Simulation summary

Calculations on CsCl-type AlRu with WC yield a DOS within ~0.2 eV of EF of 0.793 states/eV per atom and a ⟨vF⟩ of 5.567 10⁵ m/s.
With DFT (PBEsol), we obtain for tetragonal ordered Nb0.4Ta0.6 in I4/mmm a DOS within ~0.2 eV of EF of 1.385 states/eV per atom.
Calculations on AuCuHg2Si2 in F222 (at 15 GPa) with DFT (PBE) yield a DOS within ~0.2 eV of EF of 0.330 states/eV per atom.
Calculations on tetragonal Li-Cu compound LiCu3 in I4/mmm with WC yield a DOS within ~0.2 eV of EF of 0.301 states/eV per atom and a ⟨vF⟩ of 8.841 10⁵ m/s.
Calculations on hexagonal ordered W0.25Mo0.75N in P-6m2 with DFT (PBEsol) yield a DOS within ~0.2 eV of EF of 0.358 states/eV per atom.
With RPBE, we obtain for trigonal Li3Ag3PAs in P3m1 a DOS within ~0.2 eV of EF of 0.041 states/eV per atom.
Calculations on orthorhombic vanadium iridium silicide (VIrSi2) in Pmc21 (-1% biaxial strain in the (001) plane) with DFT (PBEsol) yield a DOS within ~0.2 eV of EF of 0.517 states/eV per atom, a strain-induced change in total energy of 2.370 meV per atom and a ⟨σ∥⟩ (tension positive) of -2.666 GPa.
Calculations on cubic Na-Cd-Pb compound Na2CdPb in F-43m with DFT (PBE) yield a DOS within ~0.2 eV of EF of 0.220 states/eV per atom, a ⟨vF⟩ of 6.876 10⁵ m/s, a shear modulus (VRH average) of 9.72 GPa, an E_VRH of 25.64 GPa, an elastic stiffness coefficient c11 of 28.76 GPa and an elastic stiffness coefficient c12 of 20.85 GPa.
With DFT (PBEsol), we obtain for monoclinic Ag-Cu-Sn compound Ag2CuSn in P21/m (+2% biaxial strain in the (001) plane) a DOS within ~0.2 eV of EF of 0.255 states/eV per atom and a ⟨σ∥⟩ (tension positive) of 1.504 GPa.
With rev-vdW-DF2, we obtain for Sn3C2 in Imm2 a DOS within ~0.2 eV of EF of 0.431 states/eV per atom.
With PBE+SOC, we obtain for white tin (tin) a DOS within ~0.2 eV of EF of 0.496 states/eV per atom and a ⟨vF⟩ of 12.10 10⁵ m/s.
Calculations on tetragonal ordered CoSi0.5Ge0.5 in P4/mmm (-1% uniaxial strain along [110]) with DFT (r2SCAN) yield a DOS within ~0.2 eV of EF of 0.238 states/eV per atom, a ⟨vF⟩ of 6.399 10⁵ m/s, a spin polarization near EF of 8.18 % and a highest spin magnetic moment among all atomic sites of 0.974 μ_B.
With r²SCAN+rVV10, we obtain for trigonal TiPd2Te4Se2 in P3m1 a DOS within ~0.2 eV of EF of 0.477 states/eV per atom.
Calculations on Pd2GeSi in Pmn21 with MS2 yield a DOS within ~0.2 eV of EF of 0.279 states/eV per atom.
With PBEsol+SOC, we obtain for rock salt tantalum monocarbide a DOS within ~0.2 eV of EF of 0.316 states/eV per atom and a ⟨vF⟩ of 9.476 10⁵ m/s.
With DFT (PBEsol), we obtain for a sheet of Ti2S3Se (on the lattice of Mo2S3Se) (remark: doubtful) a DOS within ~0.2 eV of EF of 0.291 states/eV per atom.
Calculations on cubic Co-Cu compound CoCu in Pm-3m (on the lattice of CoPd) with DFT (PBE) yield a DOS within ~0.2 eV of EF of 1.299 states/eV per atom, a ⟨vF⟩ of 2.541 10⁵ m/s, a spin polarization near EF of -73.90 % and a highest spin magnetic moment among all atomic sites of 1.756 μ_B.
With MS2, we obtain for PtPb3Se3Te in P4/mmm a DOS within ~0.2 eV of EF of 0.348 states/eV per atom.
Calculations on hexagonal InP (indium(III) phosphide) in P-6m2 with DFT (PBEsol) yield a DOS within ~0.2 eV of EF of 0.480 states/eV per atom, a ⟨vF⟩ of 8.675 10⁵ m/s, a shear modulus (VRH average) of 25.86 GPa, an E_VRH of 69.46 GPa and a relative energy vs. the sphalerite-type polymorph of 348.0 meV per atom. Experimentally, InP (F-43m) has a shear modulus of 33 GPa and a Young's modulus of 89 GPa.
With DFT (PBE), we obtain for beta-molybdenum digermanide (+1% biaxial strain in the (001) plane, other dimensions held) a DOS within ~0.2 eV of EF of 0.251 states/eV per atom, a ⟨vF⟩ of 3.760 10⁵ m/s, a strain-induced change in total energy of 3.595 meV per atom and a ⟨σ∥⟩ (tension positive) of 3.848 GPa.
With optB88-vdW, we obtain for B2 MgLa in Pm-3m a DOS within ~0.2 eV of EF of 0.989 states/eV per atom, a ⟨vF⟩ of 3.772 10⁵ m/s, a shear modulus (VRH average) of 21.40 GPa, a transverse sound velocity vt of the polycrystalline aggregate of 2.201 km/s and a ΘD (elastic) of 232.3 K.
With DFT (PBE), we obtain for tetragonal Ir-Pt compound IrPt3 in P4/mmm (+3.6% shear strain between [100] and [001]) a DOS within ~0.2 eV of EF of 1.692 states/eV per atom, a strain-induced change in total energy of 6.391 meV per atom and a τ of 3.707 GPa.
With rev-vdW-DF2, we obtain for orthorhombic ordered Si0.5Ge0.125Sn0.375 in Cmm2 (+1.6% biaxial strain in the (001) plane) a DOS within ~0.2 eV of EF of 0.030 states/eV per atom.
Calculations on orthorhombic Fe-Pt-Ni compound Fe2PtNi in Cmmm with DFT (PBEsol) yield a DOS within ~0.2 eV of EF of 0.652 states/eV per atom, a ⟨vF⟩ of 4.228 10⁵ m/s, a spin polarization near EF of -47.99 % and a highest spin magnetic moment among all atomic sites of 2.820 μ_B.
Calculations on WC-type MoN in P-6m2 (+3% biaxial strain in the (0001) plane, other dimensions held) with WC yield a DOS within ~0.2 eV of EF of 0.579 states/eV per atom and a ⟨vF⟩ of 5.875 10⁵ m/s.
With DFT (LDA), we obtain for hexagonal ruthenium germanide (Ru3Ge2) in P-6m2 (remark: doubtful: the average over energy may be far from the value at the Fermi level itself, and can even change the other way) a DOS within ~0.2 eV of EF of 1.166 states/eV per atom.
With DFT (PBEsol), we obtain for hexagonal lanthanum silver silicide (LaAg3Si2) in P6/mmm a DOS within ~0.2 eV of EF of 0.449 states/eV per atom.
With DFT (r2SCAN), we obtain for cubic NbN (niobium mononitride) in Fm-3m (remark: doubtful) a DOS within ~0.2 eV of EF of 0.435 states/eV per atom.
Calculations on tetragonal manganese gold zinc nitride (Mn6AuZnN2) in P4/mmm with SCAN yield a DOS within ~0.2 eV of EF of 0.503 states/eV per atom, a spin polarization near EF of -12.36 % and a highest spin magnetic moment among all atomic sites of 3.371 μ_B.
Calculations on orthorhombic Pd-Ni compound PdNi6 in Immm (-0.8% biaxial strain in the (010) plane) with DFT (PBEsol) yield a DOS within ~0.2 eV of EF of 1.638 states/eV per atom, a spin polarization near EF of -79.26 %, a highest spin magnetic moment among all atomic sites of 0.663 μ_B, a strain-induced change in total energy of 1.121 meV per atom and a ⟨σ∥⟩ (tension positive) of -1.929 GPa.
With DFT (PBEsol), we obtain for cubic vanadium germanide (VGe3) in Pm-3n (-1.5% uniaxial strain along [111]) a DOS within ~0.2 eV of EF of 0.557 states/eV per atom, a highest spin magnetic moment among all atomic sites of 1.302 μ_B, a strain-induced change in total energy of -0.243 meV per atom and a uniaxial normal stress (compression negative) of 0.091 GPa.
With DFT (PBEsol), we obtain for cubic YS (yttrium monosulfide) in Fm-3m (on the lattice of LaS) a DOS within ~0.2 eV of EF of 0.561 states/eV per atom and a ⟨vF⟩ of 7.291 10⁵ m/s.